Computed values

According to PET-MAD-S 1.6 (machine-learned potential), a (11$\bar{2}$0) slab of NaHgF$_{3}$ (R3c) (5.9 Å film) has a surface energy per unit area of 0.32 J m-2. At the DFT-r2SCAN level, a Si-for-Ge substitution ($\mathrm{Si_{Ge}}$) in BaIn$_{4}$Ge$_{2}$ (P4$_{2}$/mnm) (1 in 8) shows an energy of substitution of 0.45 eV.